With r²SCAN, we obtain for ZrNb3Ru4 (Pmmm) an energy of formation of -0.33 eV per atom.

Calculations on SrSb2 (Pnma) with r²SCAN+rVV10 yield a states at the Fermi level per eV per atom of its element (Sr 4d) of 0.11, a states at the Fermi level per eV per atom of its element (Sb 5s) of 0.011 and a states at the Fermi level per eV per atom of its element (Sb 5p) of 0.12.

With r²SCAN+rVV10, we obtain for AuNb2S6 (C2/m, #12) a mean Bader basin volume (Au) of 19.6 Å³, a mean Bader basin volume (Nb) of 11.8 Å³ and a mean Bader basin volume (S) of 22.5 Å³.

With r²SCAN, we obtain for ScTi2ZnC (P4/mmm, #123) a field gradient Vzz (C) of 0.59 ×10²¹ V/m² and a field gradient's asymmetry (C) of 0.00.